First-principles data

- underdense amorphous InGaZnO$_4$ of density 5.24 g/cm³, O atom (bonded to 2 In and 2 Zn; 3.11 Å from the defect) at interstitial H (charge +1; as a hydroxyl; nearest metals In at 2.6 Å, Zn at 2.6 Å, Ga at 2.7 Å, In at 2.8 Å and Zn at 2.8 Å): r2SCAN meta-GGA (remark: not checked against measurements; a learned potential made the glass; without the cell's charged background, about 0.2 eV higher per unit of positive charge; with the core hole its sign may differ) initial-state oxygen 1s core-electron binding energy minus its mean value in the film without defects -0.07 eV, initial-state O 1s core-level binding energy shift relative to the same atom in the defect-free structure 0.03 eV